[r2SCAN+U] β-Fe2O3: modulus of rigidity (G) = 83 GPa, Young's modulus = 219 GPa; vs observed: Fe2O3 (hematite, R-3c): Young's modulus 275 GPa; Fe2O3 (α-Al2O3 type (trigonal), R-3c): shear modulus 91.04 GPa (polycrystal, 298 K, resonance)
[r2SCAN+rVV10] CrTiBr6 (P-31c, trigonal): magnetic moment = 0.0 μ_B/atom
[HSE06] Sn3WO6 (R-3, rhombohedral): cell volume per atom = 15 Å³/atom
[r²SCAN] Cs4OsO4 (C2/m, monoclinic): magnetic moment = 0.0 μ_B/atom
[r²SCAN] Mg31PtC48 (Cm, monoclinic): theoretical band gap Eg = 1.5 eV
[r2SCAN+rVV10] Ba3HgIn (Pmc21): cell volume per atom = 42 Å³/atom
[r²SCAN] La3Ga3Al2SnO14 (P321, trigonal): incompressibility = 139 GPa
[r²SCAN] CoP3 (Im-3, cubic): heat of formation = -0.5 eV/atom; vs observed: formation enthalpy -204.7 kJ/mol (298 K, relative to white phosphorus)